{"formula": "WC-type hafnium mononitride", "xc": "DFT (r2SCAN)", "mass that the first step takes up as Ni [%]": 15.2}